Formula & Symmetry & Case & Method & Remark & Smallest-magnitude principal value of the ¹⁷O hyperfine tensor [MHz] & ¹⁷O A-tensor eigenvalue of intermediate magnitude [MHz] & Oxygen-17 hyperfine interaction tensor eigenvalue farthest from zero [MHz] & Core correction A1c to the ¹⁷O Fermi-contact hyperfine coupling [MHz] \\
\hline
α-aluminium oxide & - & Y–Y complex (Y_Al–Y_Al), charge +1, spin 1/2, about C1 symmetry, nucleus: O with 2 Al at 1.87 to 1.95 Å and 2 Y at 2.13 to 2.24 Å, 2.23 Å from the atom with the most spin & HSE06 hybrid DFT & - & -10.7 & -11.3 & -157 & 40.5 \\
monoclinic hafnium dioxide & P2₁/c & In–In complex (In_Hf–In_Hf), charge -1, spin 1/2, about C1 symmetry, nucleus: O with 2 Hf at 2.01 to 2.04 Å and 1 In at 2.22 Å, 2.74 Å from the atom with the most spin & HSE06 hybrid DFT & this charge is never the stable one & 1.33 & 1.38 & -17.6 & 5.04 \\